DFT results

| Compound | Space group | System | Theory | Remark | Result | expt. |
|---|---|---|---|---|---|---|
| tetragonal SrCuGe<sub>3</sub> | #107 | - | PBEsol | - | lowest q = 0 optical phonon frequency ν<sub>opt</sub> (minus sign if imaginary) 95.32 cm-1 | - |
| tetragonal Ga<sub>2</sub>AsSb | #129 | - | LDA | doubtful | electronic DOS in a window of about ±0.2 eV centered on the Fermi energy 0.313 states/eV per atom | - |
| V2PdAgS4 | P-3m1 | - | PET-MAD-S 1.6 (machine-learned potential) | without LO-TO splitting | highest optical phonon frequency at Γ 480 cm-1 | - |
| hexagonal HfAu<sub>5</sub> | #189 | - | OFR2 | - | E<sub>f</sub> -0.3 eV atom⁻¹ | - |
| Y4Se3OF4 | I4mm | - | r2SCAN | doubtful | hole effective mass m<sub>h</sub>* harmonically averaged over directions 2.468 mₑ | - |
| HfIr5Al4 | P4/mmm | - | SevenNet-0 (machine-learned potential) | - | polycrystalline shear modulus in the Voigt-Reuss-Hill approximation 28.98 GPa; modulus of elasticity (Hill average) 83.33 GPa; stiffness matrix element C11 239.5 GPa; stiffness matrix element C12 217.6 GPa; stiffness matrix element C13 209.7 GPa; stiffness matrix element C33 263.3 GPa | - |
| monoclinic Te<sub>4</sub>O<sub>4</sub>Se<sub>3</sub>S | #8 | - | HSE06+D3(BJ) | - | CBM effective mass 0.23 mₑ | - |
| tetragonal Y<sub>3</sub>PdAg<sub>2</sub> | #123 | on the lattice of Sc3PdAg2 | r²SCAN+SOC | - | electronic DOS in a window of about ±0.2 eV centered on the Fermi energy 0.635 states/eV per atom | - |
| SrMgAu2Sn | I-4m2 | - | TPSS | - | electronic DOS in a window of about ±0.2 eV centered on the Fermi energy 0.527 states/eV per atom | - |
| monoclinic ZrTa<sub>2</sub>TiSi<sub>2</sub> | #8 | - | MACE-MPA-0 (machine-learned potential) | - | bulk modulus B 173 GPa | - |
| trigonal Cd<sub>4</sub>Hg<sub>2</sub>STe<sub>5</sub> | #156 | +2% biaxial strain in the (0001) plane | PET-OMAD-S (machine-learned potential) | without LO-TO splitting | highest optical phonon frequency at Γ 261 cm-1 | - |
| orthorhombic RhPtZnSn | #47 | - | PBEsol | without LO-TO splitting | highest optical phonon frequency at Γ 210 cm-1 | - |
| trigonal TaTiN<sub>2</sub> | #157 | - | PBEsol | - | E<sub>f</sub> -1.5 eV atom⁻¹ | - |
| tetragonal B<sub>3</sub>N<sub>2</sub>As | #119 | at 5 GPa | MN15-L | - | calculated minimum direct band gap 1.289 eV | - |
| tetragonal LaAg<sub>4</sub> | #139 | - | HSE06 | - | E<sub>f</sub> -0.2 eV atom⁻¹ | - |
| rutile hafnium oxide | - | at 2.5 GPa | PBEsol | without LO-TO splitting | highest optical phonon frequency at Γ 801 cm-1 | HfO2 (monoclinic, P21/c) at ambient pressure: highest zone-centre phonon 774 cm⁻¹ (highest Raman-active mode, Raman spectroscopy) |
| orthorhombic SnHg<sub>3</sub>Se<sub>2</sub>Te<sub>2</sub> | #42 | - | LDA | - | V/N 25 Å³/atom | - |
| trigonal SrZnCu<sub>2</sub>As<sub>2</sub> | #164 | - | HSE06 | - | V/N 19 Å³/atom | - |
| tetragonal CsRbCa<sub>2</sub>As<sub>2</sub> | #99 | - | MS0 | - | hole effective mass m<sub>h</sub>* harmonically averaged over directions 1.077 mₑ | - |
| monoclinic Tl<sub>2</sub>Ti<sub>2</sub>O<sub>7</sub> | #12 | - | PBEsol | - | hole effective mass m<sub>h</sub>* harmonically averaged over directions 1.362 mₑ; polycrystalline shear modulus in the Voigt-Reuss-Hill approximation 30.30 GPa; modulus of elasticity (Hill average) 83.49 GPa; highest zone-center phonon frequency of the computed cell 832.8 cm-1; Poisson's ratio from the Hill-averaged bulk and shear moduli 0.378; aggregate compressional wave velocity V<sub>P</sub> 4.911 km s⁻¹ | - |
| cubic ScAg<sub>2</sub>Zn | #225 | - | HSE06 | - | stiffness matrix element C44 43.82 GPa; Poisson's ratio from the Hill-averaged bulk and shear moduli 0.376 | - |
| orthorhombic ScGaAlN<sub>3</sub> | #44 | at 2.5 GPa | HSE06 | - | calculated energy band gap 3.0 eV | - |
| monoclinic CdHg<sub>2</sub>ZnS<sub>4</sub> | #8 | - | SOGGA11-X | - | calculated energy band gap 3.1 eV | - |
| tetragonal Sr<sub>2</sub>CaSbBrCl<sub>2</sub> | #123 | - | PBEsol | - | hole effective mass m<sub>h</sub>* harmonically averaged over directions 0.309 mₑ; polycrystalline shear modulus in the Voigt-Reuss-Hill approximation 19.18 GPa; modulus of elasticity (Hill average) 47.64 GPa; stiffness matrix element C11 69.85 GPa; stiffness matrix element C12 6.69 GPa; stiffness matrix element C13 8.98 GPa | - |